According to PET-MAD-S 1.6 (machine-learned potential), Ca2AlVO6 (Fm-3m) has a mean atomic volume of 10.3 Å^3/atom.
At the HSEsol level, CuKCs2F6 (Fm-3m, #225) shows a mean atomic volume of 17.4 Å^3/atom.